| formula | space group | case | method | result |
|---|---|---|---|---|
| tetragonal Cs2BaSnI6 | P4/m | biaxial ε_∥ = +1%, (001) plane | HSE06@PBE | calculated smallest valence-to-conduction band gap at the same k-point 2.219 eV |
| orthorhombic Ba2Co3P4 | Ibam | - | GGA-PBE | net magnetization 0.0 Bohr magnetons per atom |